With r2SCAN+rVV10, we obtain for the reaction Br* + H* → HBr (ligand's removal by adsorbed hydrogen; following HBr → Br* + H*) on uncovered Rh(111) surface (0.99 nm² surface cell) (remark: r2SCAN+rVV10's magnetism here may be an artefact; the saddle covers only part of the step) a transition-state interatomic distance of the H–Br bond made in the reaction of 3.97 angstrom, a TS bond length r(H–Rh), shortest of 3 bonds broken in the reaction of 1.84 angstrom, a TS bond length r(H–Rh), longest of 3 bonds broken in the reaction of 1.84 angstrom, a TS bond length r(Br–Rh), shortest of 3 bonds broken in the reaction of 2.50 angstrom, a TS bond length r(Br–Rh), longest of 3 bonds broken in the reaction of 3.23 angstrom and a lower bound on the magnitude of the imaginary frequency at the transition state of 48 cm⁻¹.